First-principles data

Task: estimate the hybrid DFT (HSE06) result for the (0 1 0) surface of monoclinic CuGe₂P₃ (space group Cc, no. 9) (17.0 Å film).
Answer: electron affinity 4.74 eV

Q: What does HISS give for a (100) surface slab of Al₃YO₆ (about 10 Å thick (on the ordered crystal's own axes))?
A: The electron affinity is 1.76 eV.

Task: estimate the hybrid DFT (HSE06) result for the (0 0 1) surface of orthorhombic MgH₂OCl₂ (space group Pnma, no. 62) (11.3 Å film).
Answer: electron affinity 2.56 eV

Q: What does DFT (PBEsol) give for a (112̄0) surface slab of TlScGeCl₆ (about 10 Å thick (on the ordered crystal's own axes))?
A: The electron affinity is 3.65 eV.

Q: What does PBEsol+D3 give for the (0 1 0) surface of monoclinic Ca₅S₄Se (space group C2/m, no. 12) (4.0 Å film)?
A: The electron affinity is 1.51 eV.

Task: estimate the hybrid DFT (HSE06) result for the (1 0 0) surface of tetragonal BiSrLi (space group P4/nmm, no. 129) (9.6 Å film).
Answer: electron affinity 2.74 eV

Task: estimate the DFT (LDA) result for the (1 0 0) surface of orthorhombic Li₂CsSb (space group Pmmn, no. 59) (19.1 Å film).
Answer: electron affinity 2.29 eV

Q: What does hybrid DFT (HSE06) give for the (112̄0) surface of rhombohedral LaCsTe₂ (space group R3̄m, no. 166) (7.0 Å film)?
A: The electron affinity is 2.47 eV.

Q: What does HISS give for the (11-20) surface of Pb5Se2Te3 (space group R-3m) (8.9 Å film)?
A: The electron affinity is 3.61 eV.

Q: What does DFT (LDA) give for Sb substituting for Se (site 3 of 3) in a sheet of In4Se3S (1 in 12) (remark: doubtful)?
A: The electron affinity is 5.70 eV.

Q: What does WC give for the (0 1 0) surface of monoclinic Ag₂SiTe₃ (space group P2₁/c, no. 14) (7.3 Å film)?
A: The electron affinity is 4.56 eV.

Task: estimate the hybrid DFT (HSE06) result for the (0001) surface of rhombohedral LuYO₃ (space group R3̄, no. 148) (9.9 Å film).
Answer: electron affinity 0.90 eV

Q: What does DFT (PBEsol) give for the (1 0 0) surface of tetragonal AlGaSrSe₄ (space group P4/nbm, no. 125) (15.3 Å film)?
A: The electron affinity is 4.13 eV.

Task: estimate the hybrid DFT (HSE06) result for the (112̄0) surface of trigonal In₂CaGe₂ (space group P3̄m1, no. 164) (4.4 Å film).
Answer: electron affinity 3.77 eV

Q: What does DFT (r2SCAN) give for a (112̄0) surface slab of HgAsP (about 9 Å thick (on the ordered crystal's own axes), with Sb for the outermost P)?
A: The electron affinity is 4.41 eV.

Q: What does hybrid DFT (HSE06) give for the point defect Cu_Zn in a sheet of ZnSnS₂ (1 in 8) (remark: doubtful)?
A: The electron affinity is 5.48 eV.

Task: estimate the DFT (PBEsol) result for the (10-10) surface of CdCo2F6 (space group P-31m) (4.5 Å film).
Answer: electron affinity 4.78 eV

Task: estimate the DFT (LDA) result for the (1 1 0) surface of orthorhombic PtCaP (space group Pmc2₁, no. 26) (11.5 Å film).
Answer: electron affinity 3.77 eV

Task: estimate the hybrid DFT (HSE06) result for the (1 0 0) surface of tetragonal NbTl₂CsTe₄ (space group I4̄2m, no. 121) (20.5 Å film).
Answer: electron affinity 3.68 eV

Q: What does optB88-vdW give for the (010) surface of YAlN2 (space group Pna21) (10.5 Å film)?
A: The electron affinity is 1.68 eV.

Task: estimate the SCAN result for a (001) surface slab of ZrO₂ (about 8 Å thick, with Se for the outermost O).
Answer: electron affinity 5.06 eV

Task: estimate the DFT (r2SCAN) result for the (0 0 1) surface of orthorhombic Ba₃SiO (space group Pnma, no. 62) (11.1 Å film).
Answer: electron affinity 1.48 eV

Q: What does DFT (LDA) give for the (1 0 1) surface of tetragonal AlSb (space group P4₂/mnm, no. 136) (11.3 Å film)?
A: The electron affinity is 4.30 eV.
As measured, AlSb (F-43m) has an electron affinity of 3.64 eV.

Task: estimate the DFT (LDA) result for the (1 0 0) surface of tetragonal B₅N₄P (space group I4̄, no. 82) (9.0 Å film).
Answer: electron affinity 4.10 eV